Relaxed structures from a DFT study of Mg on Al's site in Ga3AlAs4 (P-43m)

They can include metastable forms and reference structures, such as a clean host or a free molecule. Learned potentials proposed many of the starting structures, and made any amorphous part.

A periodic cell (Al5As24Ga18Mg, charge -1), relaxed in r2SCAN:
48
Lattice="-5.6712 -5.6712 5.6712 -5.6712 5.6712 5.6712 -5.6712 0 -11.3425" pbc="T T T"
As -7.073 1.395 -7.114
Al -5.657 0.006 -5.694
Ga -8.496 2.814 -5.711
Ga -8.5 -2.82 -5.643
As -7.065 -1.387 -4.256
As -9.93 1.428 -4.257
As -9.883 -4.203 -4.207
Ga -11.316 -2.818 -2.828
Ga -5.668 -2.82 -2.829
Ga -14.172 -0.041 -2.835
Ga -8.513 0.011 -2.844
Ga -2.84 0.033 -2.849
Ga -11.381 2.812 -2.818
As -7.077 -4.241 -1.396
As -9.934 -1.379 -1.395
As -4.234 -1.418 -1.42
As -12.777 1.395 -1.389
As -7.086 1.427 -1.427
As -9.924 4.246 -1.429
Ga -8.508 -2.812 -0.002
Al -11.358 0.007 0.031
Al -5.659 0.008 -0.031
Ga -8.508 2.84 -0.003
As -9.937 -4.24 1.395
As -12.782 -1.418 1.419
As -7.082 -1.379 1.392
As -9.929 1.427 1.424
As -4.238 1.396 1.387
As -7.094 4.245 1.427
Ga -11.348 -2.82 2.825
Ga -5.697 -2.818 2.823
Ga -14.175 0.033 2.848
Ga -8.502 0.011 2.84
Ga -2.845 -0.042 2.832
Ga -5.634 2.814 2.815
As -7.128 -4.204 4.204
As -4.221 4.203 4.216
As -9.95 -1.387 4.254
As -4.27 -1.42 4.269
As -7.084 1.428 4.255
Ga -8.514 -2.822 5.637
Mg -5.674 -5.667 5.675
Al -11.36 0.004 5.694
Al -5.673 0.003 5.672
Ga -8.521 2.812 5.705
As -7.075 -1.421 7.072
As -9.942 1.394 7.111
As -7.127 4.198 7.127

A periodic cell (Al11As48Ga36Mg, charge -1), relaxed in r2SCAN:
96
Lattice="5.6712 11.3425 5.6712 5.6712 5.6712 -11.3425 -5.6712 11.3425 -5.6712" pbc="T T T"
As 1.413 15.594 -12.772
Ga 2.831 14.178 -11.352
Al -0.003 17.006 -11.354
Al 0.005 11.339 -11.342
Ga 2.84 19.852 -11.34
As 4.258 9.907 -9.931
As 1.422 12.755 -9.925
As -1.42 15.592 -9.93
As 4.257 15.584 -9.927
As 1.416 18.423 -9.931
As 4.259 21.27 -9.925
Ga 5.705 8.512 -8.497
Ga 2.843 11.327 -8.516
Ga -0.011 14.162 -8.51
Ga 5.684 14.176 -8.499
Ga 2.841 17.007 -8.511
Ga 0 19.842 -8.507
Ga 5.675 19.847 -8.509
Ga 2.835 22.678 -8.499
Ga 5.636 25.507 -8.499
As 4.255 7.08 -7.101
As 1.413 9.921 -7.092
As 7.087 9.946 -7.064
As -1.43 12.751 -7.088
As 4.252 12.753 -7.092
As 1.419 15.581 -7.102
As 7.104 15.591 -7.083
As 4.261 18.422 -7.09
As 1.413 21.262 -7.082
As 7.073 21.284 -7.094
As 4.248 24.081 -7.064
Al 0.001 5.668 -5.668
Ga 2.833 8.491 -5.683
Al -0.01 11.335 -5.675
Al 5.654 11.336 -5.657
Ga 2.836 14.171 -5.671
Al 0.015 17.007 -5.689
Al 5.686 17.007 -5.672
Ga 2.843 19.843 -5.673
Ga 8.499 19.851 -5.707
Ga -2.825 14.183 -5.639
Ga 8.5 14.161 -5.634
As -1.429 9.923 -4.259
As 4.241 9.91 -4.253
As 1.412 12.752 -4.255
As -1.392 15.617 -4.256
As 4.262 15.591 -4.259
As 1.428 18.405 -4.277
As 7.104 18.422 -4.258
As 4.279 21.258 -4.273
As 1.418 7.084 -4.249
As 7.066 12.734 -4.244
As -4.21 12.802 -4.211
As 9.88 15.547 -4.208
Ga 2.828 5.655 -2.828
Ga -0.009 8.506 -2.842
Ga 2.832 11.336 -2.831
Ga -2.829 11.37 -2.83
Ga 0.003 14.181 -2.832
Ga 5.67 14.171 -2.83
Ga -2.825 17.015 -2.827
Ga 2.845 17.006 -2.838
Ga 8.497 16.973 -2.827
Ga 0.037 19.833 -2.843
Ga 5.679 19.835 -2.849
Ga 2.845 22.643 -2.846
As 1.464 21.217 -1.463
As 1.412 4.236 -1.414
As -1.418 7.08 -1.419
As 4.251 7.082 -1.419
As 1.417 9.913 -1.415
As -1.399 12.758 -1.4
As 4.253 12.751 -1.411
As 1.419 15.599 -1.413
As 7.069 15.587 -1.393
As -1.413 18.439 -1.414
As 4.278 18.41 -1.425
Al -0.001 5.658 -0.002
Ga 2.844 8.505 0.012
Al 0.002 11.333 0.001
Al 5.671 11.336 0.014
Ga 2.835 14.176 0.003
Ga 8.495 14.164 0.007
Al 0.003 17.023 0.002
Ga 2.845 19.835 -0.036
Mg 0.002 22.674 0.001
As 1.417 7.078 1.417
As 4.26 9.92 1.431
As 1.403 12.754 1.402
As 7.085 12.751 1.432
As 4.249 15.614 1.401
As 1.416 18.442 1.416
Ga 2.833 11.367 2.833
Ga 5.636 14.18 2.827
Ga 2.827 17.014 2.826
As 4.213 12.797 4.213

A periodic cell (Al5As24Ga18Mg, charge -1), relaxed in HSE06:
48
Lattice="-5.6712 -5.6712 5.6712 -5.6712 5.6712 5.6712 -5.6712 0 -11.3425" pbc="T T T"
As -7.073 1.395 -7.114
Al -5.657 0.006 -5.694
Ga -8.496 2.814 -5.711
Ga -8.5 -2.82 -5.643
As -7.065 -1.387 -4.256
As -9.93 1.428 -4.257
As -9.883 -4.203 -4.207
Ga -11.316 -2.818 -2.828
Ga -5.668 -2.82 -2.829
Ga -14.172 -0.041 -2.835
Ga -8.513 0.011 -2.844
Ga -2.84 0.033 -2.849
Ga -11.381 2.812 -2.818
As -7.077 -4.241 -1.396
As -9.934 -1.379 -1.395
As -4.234 -1.418 -1.42
As -12.777 1.395 -1.389
As -7.086 1.427 -1.427
As -9.924 4.246 -1.429
Ga -8.508 -2.812 -0.002
Al -11.358 0.007 0.031
Al -5.659 0.008 -0.031
Ga -8.508 2.84 -0.003
As -9.937 -4.24 1.395
As -12.782 -1.418 1.419
As -7.082 -1.379 1.392
As -9.929 1.427 1.424
As -4.238 1.396 1.387
As -7.094 4.245 1.427
Ga -11.348 -2.82 2.825
Ga -5.697 -2.818 2.823
Ga -14.175 0.033 2.848
Ga -8.502 0.011 2.84
Ga -2.845 -0.042 2.832
Ga -5.634 2.814 2.815
As -7.128 -4.204 4.204
As -4.221 4.203 4.216
As -9.95 -1.387 4.254
As -4.27 -1.42 4.269
As -7.084 1.428 4.255
Ga -8.514 -2.822 5.637
Mg -5.674 -5.667 5.675
Al -11.36 0.004 5.694
Al -5.673 0.003 5.672
Ga -8.521 2.812 5.705
As -7.075 -1.421 7.072
As -9.942 1.394 7.111
As -7.127 4.198 7.127

A periodic cell (Al5As24Ga18Mg, net moment 1 μB), relaxed in HSE06:
48
Lattice="-5.6712 -5.6712 5.6712 -5.6712 5.6712 5.6712 -5.6712 0 -11.3425" pbc="T T T"
As -7.073 1.394 -7.098
Ga -8.484 -2.811 -5.68
Al -5.651 0.002 -5.679
Ga -8.505 2.808 -5.709
As -9.929 1.424 -4.257
As -9.851 -4.144 -4.178
As -7.069 -1.393 -4.25
As -12.798 4.204 -4.214
Ga -11.353 -2.809 -2.817
Ga -5.663 -2.828 -2.831
Ga -8.511 0.01 -2.846
Ga -2.829 -0.005 -2.839
Ga -11.375 2.808 -2.826
As -7.093 -4.236 -1.413
As -9.927 -1.384 -1.402
As -4.242 -1.423 -1.41
As -12.774 1.392 -1.405
As -7.082 1.422 -1.42
As -9.933 4.239 -1.419
Ga -8.507 -2.813 -0.001
Al -11.358 0.005 0.02
Al -5.658 0.006 -0.023
Ga -8.508 2.83 -0.001
As -9.925 -4.237 1.408
As -12.771 -1.426 1.406
As -7.086 -1.382 1.399
As -9.933 1.422 1.416
As -4.24 1.396 1.402
As -7.085 4.241 1.421
Ga -11.351 -2.83 2.827
Ga -5.669 -2.81 2.813
Ga -14.184 -0.017 2.838
Ga -8.505 0.009 2.842
Ga -2.834 -0.041 2.835
Ga -5.64 2.811 2.825
As -7.15 -4.152 4.187
As -9.951 -1.391 4.247
As -4.218 4.21 4.219
As -4.266 -1.405 4.263
As -7.087 1.425 4.253
Mg -5.674 -5.663 5.675
Ga -8.53 -2.813 5.664
Al -11.367 0 5.679
Al -5.674 0.005 5.67
Ga -8.511 2.81 5.705
As -7.083 -1.406 7.073
As -9.946 1.395 7.095
Ga -8.512 -0.039 8.504

A periodic cell (Al5As24Ga18Mg, charge -1), relaxed in DD-RSH-CAM:
48
Lattice="-5.6712 -5.6712 5.6712 -5.6712 5.6712 5.6712 -5.6712 0 -11.3425" pbc="T T T"
As -7.069 1.391 -7.111
Al -5.658 0.007 -5.693
Ga -8.496 2.813 -5.712
Ga -8.5 -2.82 -5.643
As -7.06 -1.383 -4.261
As -9.934 1.424 -4.261
As -9.886 -4.207 -4.211
Ga -11.316 -2.818 -2.828
Ga -5.668 -2.82 -2.829
Ga -14.172 -0.042 -2.835
Ga -8.514 0.009 -2.844
Ga -2.84 0.032 -2.85
Ga -11.381 2.812 -2.819
As -7.073 -4.245 -1.393
As -9.939 -1.375 -1.39
As -4.239 -1.413 -1.415
As -12.772 1.391 -1.385
As -7.082 1.422 -1.424
As -9.929 4.25 -1.423
Ga -8.508 -2.813 -0.003
Al -11.358 0.008 0.032
Al -5.659 0.009 -0.03
Ga -8.508 2.839 -0.003
As -9.941 -4.244 1.391
As -12.778 -1.414 1.414
As -7.078 -1.375 1.387
As -9.932 1.423 1.421
As -4.242 1.392 1.384
As -7.089 4.249 1.422
Ga -11.348 -2.82 2.825
Ga -5.697 -2.818 2.823
Ga -14.175 0.032 2.847
Ga -8.502 0.01 2.84
Ga -2.845 -0.043 2.832
Ga -5.634 2.814 2.815
As -7.123 -4.208 4.208
As -4.226 4.208 4.221
As -9.954 -1.382 4.26
As -4.274 -1.415 4.275
As -7.08 1.424 4.258
Ga -8.514 -2.822 5.636
Mg -5.674 -5.666 5.676
Al -11.36 0.005 5.694
Al -5.673 0.004 5.673
Ga -8.521 2.811 5.705
As -7.071 -1.417 7.067
As -9.946 1.39 7.107
As -7.122 4.202 7.122

A periodic cell (Al5As24Ga18Mg, net moment 1 μB), relaxed in DD-RSH-CAM:
48
Lattice="-5.6712 -5.6712 5.6712 -5.6712 5.6712 5.6712 -5.6712 0 -11.3425" pbc="T T T"
As -7.07 1.391 -7.096
Ga -8.485 -2.811 -5.678
Al -5.649 0.002 -5.68
Ga -8.505 2.808 -5.71
As -7.065 -1.39 -4.253
As -9.932 1.423 -4.26
As -9.855 -4.149 -4.183
As -12.793 4.208 -4.218
Ga -11.352 -2.809 -2.817
Ga -5.664 -2.829 -2.83
Ga -8.512 0.009 -2.846
Ga -2.829 -0.006 -2.839
Ga -11.376 2.808 -2.826
As -7.091 -4.24 -1.41
As -9.931 -1.38 -1.398
As -4.244 -1.422 -1.408
As -12.773 1.39 -1.402
As -7.08 1.42 -1.418
As -9.935 4.241 -1.418
Ga -8.507 -2.814 -0.001
Al -11.358 0.005 0.022
Al -5.657 0.006 -0.024
Ga -8.508 2.829 -0.002
As -9.926 -4.24 1.405
As -12.77 -1.424 1.404
As -7.083 -1.378 1.395
As -9.935 1.419 1.415
As -4.241 1.393 1.399
As -7.083 4.242 1.419
Ga -11.35 -2.83 2.827
Ga -5.669 -2.809 2.813
Ga -14.184 -0.015 2.837
Ga -8.505 0.008 2.843
Ga -2.834 -0.041 2.835
Ga -5.639 2.81 2.825
As -7.147 -4.156 4.19
As -4.223 4.215 4.224
As -9.954 -1.388 4.25
As -4.269 -1.403 4.266
As -7.084 1.423 4.256
Mg -5.674 -5.658 5.675
Ga -8.53 -2.813 5.664
Al -11.368 0 5.68
Al -5.673 0.006 5.67
Ga -8.511 2.809 5.705
As -7.08 -1.403 7.07
As -9.948 1.392 7.093
Ga -8.511 -0.04 8.505
